Compound  Symmetry  System  Functional  Migration barrier for interstitial Cu along the easiest path, by HSE06 [eV]
bismuth oxide  P21212, #18  ion: Cu, by: interstitial, directions: 1  a search for hops corrected in HSE06 (with a learned potential, which alone relaxed some or all structures)  1.79